First-principles data

Task: estimate the rev-vdW-DF2 result for W3Ta2Mo7 (Immm) (remark: doubtful: it includes the strain energy of another functional's geometry).
Answer: energy of mixing from WMo3 and WTa3 in the Fm-3m structure -90.49 meV/atom